We ran AK13 on a neutral lithium interstitial in rhombohedral Sr2YAsO6 [R-3, No. 148] (30 atoms/cell) and found that its computed largest energy gap near the Fermi level is 2.899 eV and its computed E_LUMO − E_HOMO is 0.245 eV.
We ran PBEsol+SOC on substitutional tellurium on the nickel site in CdI2-type NiO2 (1-in-9 replacement) (remark: doubtful: the moment doesn't fit the electron count, so bands are partly filled on this k-mesh) and found that its computed largest energy gap near the Fermi level is 0.653 eV and its computed E_LUMO − E_HOMO is 0.000 eV.
When substitutional sulfur on the oxygen site (site 2 of 3) in monoclinic RbTaP2O8 [C2/m, No. 12] (1-in-24 replacement) is calculated with DD-r2SCANH, the computed largest energy gap near the Fermi level is 5.568 eV and the computed E_LUMO − E_HOMO is 5.568 eV.
When tetragonal InGa2AlP4 [I-4, No. 82] is calculated with optB88-vdW, the computed largest energy gap near the Fermi level is 1.710 eV and the computed E_LUMO − E_HOMO is 1.710 eV.
When rhombohedral In7Te10 [R32, No. 155] is calculated with HSE06 hybrid DFT, the computed largest energy gap near the Fermi level is 1.766 eV and the computed E_LUMO − E_HOMO is 1.766 eV.
When Al12GeP7As2Sb2 [P1] (middle pair) is calculated with MS1, the computed largest energy gap near the Fermi level is 0.974 eV and the computed E_LUMO − E_HOMO is 0.000 eV.
We ran HSE06+D3(BJ) on neutral antisite selenium on the antimony sublattice (site 2 of 4) in triclinic Bi2Sb4Se4Te5 [P1, No. 1] (30 atoms/cell) and found that its computed largest energy gap near the Fermi level is 0.525 eV and its computed E_LUMO − E_HOMO is 0.000 eV.
When the neutral selenium self-interstitial in triclinic BaSc2Se4O12 [P-1, No. 2] (38 atoms/cell) is calculated with mTASK, the computed largest energy gap near the Fermi level is 3.465 eV and the computed E_LUMO − E_HOMO is 3.465 eV.
We ran r2SCAN0 on substitutional manganese on the tin site in cubic Sn6SiO8 [F-43m, No. 216] (Mn doping level: 16.7%) and found that its computed largest energy gap near the Fermi level is 2.412 eV, its computed E_LUMO − E_HOMO is 2.412 eV, its total spin magnetic moment of the cell is 5 μ_B and its maximum spin magnetic moment on a single atom is 4.575 μ_B.
When a neutral Al-on-In antisite (site 1 of 3) in In3Al5PAs7 [R3m] (48-atom cell) is calculated with r2SCAN meta-GGA, the computed largest energy gap near the Fermi level is 1.282 eV and the computed E_LUMO − E_HOMO is 1.282 eV.
When a neutral oxygen vacancy defect (next to 1 Mo) in orthorhombic MoIn2SbO8 [Cmmm, No. 65] (24 atoms/cell) is calculated with HSE06 hybrid DFT (remark: not the ground state), the computed largest energy gap near the Fermi level is 1.067 eV, the computed E_LUMO − E_HOMO is 1.067 eV, the total spin magnetic moment of the cell is 2 μ_B and the maximum spin magnetic moment on a single atom is 0.577 μ_B.
We ran DFT-LDA on trigonal Pb3Zr2TiO9 [P3m1, No. 156] and found that its computed largest energy gap near the Fermi level is 2.808 eV and its computed E_LUMO − E_HOMO is 2.808 eV.
When a neutral cesium vacancy defect (site 1 of 3) in tetragonal Cs3KS2 [P-4m2, No. 115] (24 atoms/cell) is calculated with DD-r2SCANH (remark: doubtful: the k-mesh, or the interpolation on it, may be too coarse), the computed largest energy gap near the Fermi level is 2.955 eV and the computed E_LUMO − E_HOMO is 0.617 eV.
We ran BLYP on neutral antisite magnesium on the zinc sublattice (next to 1 Se and 3 Te) in monoclinic MgZn3SeTe3 [Cm, No. 8] (32 atoms/cell) and found that its computed largest energy gap near the Fermi level is 1.083 eV and its computed E_LUMO − E_HOMO is 1.083 eV.
We ran rVV10 on substitutional phosphorus on the selenium site (next to 2 Pb and 3 Sn) in monoclinic PbSnSSe [Cm, No. 8] (1-in-6 replacement) and found that its computed largest energy gap near the Fermi level is 0.469 eV and its computed E_LUMO − E_HOMO is 0.000 eV.
When substitutional nickel on the aluminum site in cubic Ca4Al6O13 [I-43m, No. 217] (1-in-12 replacement) is calculated with HSE06 hybrid DFT, the computed largest energy gap near the Fermi level is 3.872 eV, the computed E_LUMO − E_HOMO is 3.872 eV, the total spin magnetic moment of the cell is 3 μ_B and the maximum spin magnetic moment on a single atom is 2.089 μ_B.
We ran HSE06 hybrid DFT on substitutional manganese on the germanium site in quartz-type GeO2 (1-in-9 replacement) and found that its computed largest energy gap near the Fermi level is 2.984 eV, its computed E_LUMO − E_HOMO is 2.984 eV, its total spin magnetic moment of the cell is 3 μ_B and its maximum spin magnetic moment on a single atom is 2.506 μ_B. As measured, undoped GeO2 (hexagonal, quartz type, P3121) has a band gap of 6.6 eV.
When neutral antisite tellurium on the cadmium sublattice (site 2 of 2) in rhombohedral BeCd2Zn5Te8 [R3m, No. 160] (48 atoms/cell) is calculated with HSE06 hybrid DFT, the computed largest energy gap near the Fermi level is 0.820 eV, the computed E_LUMO − E_HOMO is 0.820 eV, the total spin magnetic moment of the cell is 2 μ_B and the maximum spin magnetic moment on a single atom is 0.689 μ_B.
When substitutional cobalt on the germanium site in α-GeSe [Pnma, No. 62] (1-in-16 replacement) is calculated with evGW0@r2SCAN, the computed largest energy gap near the Fermi level is 1.371 eV and the computed E_LUMO − E_HOMO is 1.371 eV. As measured, undoped GeSe (orthorhombic, Pnma) has a band gap of 1.1 eV (indirect).
When substitutional germanium on the gallium site in tetragonal Ga2S3 [I4_1md, No. 109] (Ge doping level: 6.25%) is calculated with HSE06 hybrid DFT, the computed largest energy gap near the Fermi level is 1.588 eV, the computed E_LUMO − E_HOMO is 0.999 eV, the total spin magnetic moment of the cell is 1 μ_B and the maximum spin magnetic moment on a single atom is 0.197 μ_B. In the lab, undoped Ga2S3 (Cc) shows a band gap of 3.4 eV.
We ran HSE06 hybrid DFT on substitutional bismuth on the arsenic site in rhombohedral GeAs2Te4 [R-3m, No. 166] (Bi doping level: 25%) and found that its computed largest energy gap near the Fermi level is 0.531 eV and its computed E_LUMO − E_HOMO is 0.531 eV.
When substitutional tin on the phosphorus site in tetragonal CsMg4PAs2 [P4/mmm, No. 123] (1-in-4 replacement) is calculated with r2SCAN+rVV10, the computed largest energy gap near the Fermi level is 1.095 eV and the computed E_LUMO − E_HOMO is 0.000 eV.
When a neutral silicon vacancy defect (site 1 of 2) in monoclinic SnGeSi2O8 [P2, No. 3] (24 atoms/cell) is calculated with HSE06 hybrid DFT, the computed largest energy gap near the Fermi level is 2.437 eV, the computed E_LUMO − E_HOMO is 1.692 eV, the total spin magnetic moment of the cell is 4 μ_B and the maximum spin magnetic moment on a single atom is 0.762 μ_B.
We ran HLE16 on substitutional hafnium on the nickel site in hexagonal BaNiO3 [P6_3mc, No. 186] (1-in-6 replacement) and found that its computed largest energy gap near the Fermi level is 1.331 eV and its computed E_LUMO − E_HOMO is 1.331 eV.